Simulation summary

r²SCAN+rVV10 run on otherwise H-saturated Si(111), reaction Si3H8(g) → SiH(SiH3)2* + H* (dissociative adsorption) at two neighbouring top atoms (bare Si and bare Si), 1.15 nm² supercell finished: length of the new Si-Si bond in the product = 2.36 Å, length of the new H-Si bond in the product = 1.49 Å